Calculated properties

DD-PBE0 on HSE06 geometries gives the point defect Ge_Hf in hafnon (hafnium silicate) (charge -1, spin 1/2, about C2v symmetry, nucleus: O with 1 Si at 1.63 Å, 1 Ge at 2.07 Å and 1 Hf at 2.23 Å, 2.07 Å from the atom with the most spin, mean of 2 alike) (remark: this charge is never the stable one) an isotropic ¹⁷O hyperfine constant A_iso of -104 MHz, a ¹⁷O anisotropic hfi parameter (A∥ − a)/2 of -12.8 MHz and a N↑ − N↓ in the atom's Voronoi cell of 0.083 electrons.
B2GP-PLYP-D3(BJ)//ωB97X-D3(BJ) predicts that the gas-phase ion-pair formation e⁻ + Si(nPr)Cl3 → SiCl3⁻ + nPr⁺ (rearranged) + e⁻ (remark: not checked against measurements) has a thermodynamic energy threshold E_thr at 0 K of 8.18 eV.
transition-state theory on r2SCAN+rVV10 predicts that the reaction O-H* + GaCl3 → O-GaCl2* + HCl on amorphous SiO2 with 4.1 OH per nm² (1.45 nm² cell, gas at 10 Pa) (remark: this method missed its lab check on sticking probabilities; one patch of a glass that a learned potential made; the reference surface relaxed to a lower form; the slab has a lower form) has a base-10 logarithm of the reverse rate coefficient in s⁻¹ at 250 °C of 12.3 and a log10 of the reaction probability at 250 °C of -0.1.
ωB97M-V//r2SCAN+rVV10 gives atomic O adsorbed on chlorinated rutile TiO2(110), with 2.6 terminal Cl and 2.6 bridging Cl per nm² (0.87 adsorbates per nm²) (remark: not checked against measurements; depends on the slab's thickness; a bond of the surface opens) an adsorption energy, defined as E(adsorbate/surface) − E(surface) − E(free adsorbate) of -3.09 eV and an energy of adsorption from half an isolated O2 molecule of -0.41 eV.
DD-RSH-CAM predicts that the point defect Mo_i in sapphire (alumina) (remark: the guest may have taken a host atom's site) has a closest molybdenum–oxygen distance, charge state +5 of 1.79 Å, a closest molybdenum–oxygen distance, charge state +4 of 1.88 Å and a closest molybdenum–oxygen distance, charge state +3 of 2.00 Å.
r2SCAN gives N-decorated O vacancy near the interface of amorphous Al2O3 on amorphous InGaZn4O7 (z = 5.2 Å into amorphous Al2O3, with z = 0 at interface 1) (remark: one site in one model; a nearby site is lower; a lower state of another sort isn't counted; includes a wider rearrangement of the stack; a lower structure may be missing; not checked against measurements) an E_reaction (passivation, N2 reservoir) at E_F = E_midgap of amorphous InGaZn4O7, negative for exothermic of 2.42 eV and a ΔE of the reaction defect + NH3 → passivated defect + 3/2 H2 at E_F = midgap of amorphous InGaZn4O7 (ΔE < 0 exothermic) of 3.41 eV.
ωB97X-D3(BJ) predicts that gaseous ScCp⁻ (doublet, anion of: (cyclopentadienyl)scandium) has a zero-point energy E_ZP of 2.250 eV.
r2SCAN+rVV10 gives the reaction Fe(acac)* + Hacac(g) → Fe(acac)2* + H* (on O) at a top Fe atom (originally bonded to 5 O) on bare α-Fe2O3(01-12) (1.35 nm² cell) (remark: not checked against measurements; a state may be metastable; crowded by its periodic images) a ΔE_rxn for the ligand-uptake step of -1.00 eV.